{"formula": "pristine Nb(110) surface", "case": "etch step CHF3(g) → CHF (on 4 Nb) + 2 F (each on 3 Nb) (CHF3 breaking its C-F bond), 1.23 nm² surface cell", "xc": "r²SCAN+rVV10", "F-C separation at the saddle point (bond broken in the reaction) [Å]": 1.79, "lower bound on the imaginary frequency of the first-order saddle point [cm-1]": 713}